DFT results

PBEsol on HSE06 geometries gives Si on Hf's site next to Ti on Hf's site in HfO2 (Pca21) (charge +1, spin 1/2, about C1 symmetry) (remark: a lower, rearranged state exists; the electron may be partly the host's own) a total spin population on the Hf atoms of -0.01 electrons, a total spin population on the O atoms of 1.02 electrons, a total spin population on the Si atoms of -0.01 electrons and a total spin population on the Ti atoms of 0.00 electrons.